Computed values

formula, symmetry, system, theory, remark, result
Ta4N5, I4/m, Mo migration by the interstitial mechanism, RPBE on r2SCAN geometries, not checked against measurements, migration barrier in all three dimensions 4.67 eV; highest saddle-point energy along the Mo diffusion path relative to bulk Mo 6.90 eV
diffusion of the pair of substitutional S and a vacancy on Ni sites along the Σ5 (310)[001] symmetric tilt grain boundary in fluorite NiSi2, -, -, RPBE, not checked against measurements; a path might leave an antisite behind; a lower path may exist, [001] migration barrier 2.52 eV; [1-30] migration barrier 2.51 eV